{"formula": "Co at the Σ5 (310)[001] symmetric tilt grain boundary in fcc Cu", "case": "substituting for Cu, 2.47 solute atoms per nm²", "xc": "r2SCAN", "d_min(Co-Cu) [Å]": 2.58, "q_Bader(Co solute) [e]": 0.33, "dilation normal to the GB plane relative to the clean GB [Å]": 0.01, "Co solute magnetic moment [Bohr magnetons]": 1.98}
{"formula": "alpha-quartz SiO2", "sg": "#154", "case": "Ir interstitial (Ir_i), net spin 1 μB at charge 0 and 0 μB at charge -1", "xc": "DD-r2SCAN", "remark": "such values missed their lab check", "vertical emission energy for recombination of a conduction band electron with the defect in charge state 0 [eV]": 1.97, "vertical optical ionization energy, electron to the conduction band, initial charge state -1 [eV]": 4.64, "E_em for hole capture at q = -1 (vertical, if radiative) [eV]": 5.94, "vertical hole photoionization energy of the defect in charge state 0 [eV]": 8.61}
{"formula": "substitution of C6H5O⁻ for H2O in aqueous [Fe(H2O)6]³⁺ to form [Fe(C6H5O)(H2O)5]²⁺", "case": "ligand, in any protonation state: phenolate", "xc": "ωB97M-V/SMD//B3LYP-D4 with 12 explicit outer waters", "remark": "this method missed its lab check; the method's mean absolute error on like measurements is 1.8 log units; a ligand is largely a radical, so the oxidation state is only formal", "lg K for complex formation at 25 °C": 5.3, "standard Gibbs free energy change for the reaction at 25 °C [kJ mol⁻¹]": -30.5}
{"formula": "the reaction Mo(CH3)Cl* → Mo(CH3)* + Cl* on Mo(110)", "xc": "harmonic transition-state theory on rev-vdW-DF2", "remark": "this method missed its lab check on barriers; an earlier saddle may be higher", "log10 of the forward rate coefficient in s⁻¹ at 200 °C": 8.8, "log10 of the forward rate coefficient in s⁻¹ at 300 °C": 9.5, "log10 of the forward rate coefficient in s⁻¹ at 400 °C": 10.0, "log₁₀(k_−1/s⁻¹), reverse step, per site with θ = 1 for each reacting adsorbate, T = 300 °C": 11.5}
{"formula": "HfZrO4", "sg": "Pc", "case": "N on O's site next to a vacancy of O, polar orthorhombic phase, Hf and Zr in alternate (001) planes, charge 0, spin 1/2, on the O site with 1 Hf and 2 Zr at a mean 2.11 Å and the O site with 2 Hf and 2 Zr at a mean 2.19 Å, about C1 symmetry", "xc": "HSE06", "total spin population on the Hf atoms [electrons]": 0.19, "total spin population on the N atoms [electrons]": 0.06, "total spin population on the O atoms [electrons]": 0.29, "total spin population on the Zr atoms [electrons]": 0.46}
{"formula": "the reactant complex of the gas-phase oxidative addition Rh(C2H4)(acac) + CH3CH2I → Rh(C2H4)(C2H5)(acac)I", "case": "singlet; acac: acetylacetonate", "xc": "PW6B95-D3(BJ)//ωB97X-D3(BJ)", "remark": "not checked against measurements", "H_rel (298 K, separated reactants as zero) [kJ mol⁻¹]": -102.5}
{"formula": "β-Si3N4 (0001) facet functionalized with NH2 at 6.0/nm² and NH at 6.0/nm²", "case": "Cl atom (in ClHSi; bonded to Si; accepting 2 H bonds from N) of the adsorbed product of the step N-H* + N-SiHCl2* → (N)2SiHCl* + HCl (earlier: SiHCl3 binds at N-H and loses Cl as HCl), coverage 0.67 per nm²", "xc": "HSE06 ΔSCF on r2SCAN+rVV10 geometries", "remark": "not checked against measurements; the product may have lower forms", "Cl 2p3/2 XPS chemical shift referenced to the Cl atom bonded to Si in the free SiHCl3 molecule [eV]": -3.16}
{"formula": "WSi2", "sg": "I4/mmm", "case": "C11b structure, in tension along [100], other stresses relaxed", "xc": "r2SCAN", "remark": "past the first instability in r2SCAN", "Cauchy stress at 15% tensile strain [GPa]": 40.3, "Cauchy stress at 15.7% tensile strain [GPa]": 40.4, "Cauchy stress at 16.2% tensile strain [GPa]": 40.3, "Cauchy stress at 16.9% tensile strain [GPa]": 39.7, "Cauchy stress at 17.5% tensile strain [GPa]": 38.2}